DFT results

| formula | space group | functional | hole eff. mass (directional harmonic avg.) [m₀] |
|---|---|---|---|
| Y2S2Te | P-3m1 | LDA | 0.342 |